{"compound": "reaction Ir(EtCp)(chd)* → Ir(EtCp)* + chd* on Ir(111) precovered with 1.2 (EtCp) per nm²", "system": "1.61 nm² cell, chd: 1,3-cyclohexadiene", "method": "rev-vdW-DF2", "Ir–C distance in the transition state, breaking bond [angstrom]": 3.07, "TS imaginary mode frequency with a frozen slab (absolute value) [cm-1]": 23, "Q_ads^TS (Bader, net) [e]": -0.31, "ZPE(TS) − ZPE(reactant state) [eV]": -0.02}
{"compound": "reaction of adsorbed Ir(CH2CHCH2)3 with adsorbed H to give adsorbed Ir(CH2CHCH2)2 and CH3CHCH2 on silicon-terminated IrSi(011) (lattice constants b < a < c)", "method": "rev-vdW-DF2", "remark": "DFT didn't follow the whole path", "Ir–C distance in the transition state, breaking bond [angstrom]": 2.14, "length of the forming C-H bond in the transition state [angstrom]": 2.57, "TS imaginary mode frequency with a frozen slab (absolute value) [cm-1]": 120, "Q_ads^TS (Bader, net) [e]": -0.66, "ZPE(TS) − ZPE(reactant state) [eV]": -0.05}